Calculated properties

Compound, Case, Method, Remark, log10(R_Mo(110)/R_Si3N4) for uptake at 250 °C, log10(R_Mo(110)/R_Si3N4) for uptake at 400 °C, log10(R_Mo(110)/R_Si3N4) for uptake at 550 °C
clean Mo(110) vs. a-Si3N4 bearing 4.3 NH2/nm² and 4.3 NH/nm², "initial uptake of MoCl5 after the inhibitor ethanol (100 Pa; a layer with a one-molecule gap in each cell wherever it stays), precursor pressure at the surface 10 Pa", transition-state theory on r2SCAN+rVV10 (no better than guessing on published processes), "this method missed its lab check on sticking probabilities; first steps on ideal surfaces, not a film's selectivity; one patch of a glass that a learned potential made; the slab has a lower form; this approach missed its lab check on selectivity; uptake on Mo(110) is rough; uptake on Si3N4 is rough", 0.0, 0.1, 0.5